NbMoAs4 (space group C2/m), (100) facet, 4.2 Å thick film by PBEsol → DOS near EF (about ±0.2 eV) 1.017 states/eV per atom
AuBi2 (space group Fm-3m), (111) facet, 12.3 Å thick film by PW91 → DOS near EF (about ±0.2 eV) 0.590 states/eV per atom
TaV (space group Cmmm), (100) surface, 8.0 Å film by LDA → DOS near EF (about ±0.2 eV) 1.168 states/eV per atom
δ′-niobium nitride, (10-10) facet, 10.3 Å thick film by AM05 → DOS near EF (about ±0.2 eV) 0.513 states/eV per atom
C54 titanium disilicide (space group Fddd), (001) facet, 6.3 Å thick film by LDA → DOS near EF (about ±0.2 eV) 0.869 states/eV per atom
2H-tantalum disulfide (space group P63/mmc), sheet, 2 monolayers by optB88-vdW → DOS near EF (about ±0.2 eV) 0.762 states/eV per atom
MoAlB MAB phase (space group Cmcm) by WC → DOS near EF (about ±0.2 eV) 0.227 states/eV per atom
AgAl, (11-20) film, around 9 angstroms thick, outermost aluminum swapped out for gallium by PBE (remark: doubtful) → DOS near EF (about ±0.2 eV) 0.314 states/eV per atom
Mg2CeLa (space group Fm-3m) by LDA → DOS near EF (about ±0.2 eV) 3.556 states/eV per atom, average Fermi velocity 0.890 10⁵ m/s, degree of spin polarisation around EF 66.48 %, highest spin magnetic moment among all atomic sites 0.738 Bohr magnetons
Fe2Si (space group I4/mmm), (001) surface, 13.2 Å film by LDA → DOS near EF (about ±0.2 eV) 0.980 states/eV per atom, degree of spin polarisation around EF -22.02 %, highest spin magnetic moment among all atomic sites 2.248 Bohr magnetons
PbSnNF (space group Pmm2), sheet, 2 layers by rev-vdW-DF2 → DOS near EF (about ±0.2 eV) 0.310 states/eV per atom
FeTi2S4 (space group C2/m), (001) facet, 15.0 Å thick film by LDA (remark: doubtful) → DOS near EF (about ±0.2 eV) 0.482 states/eV per atom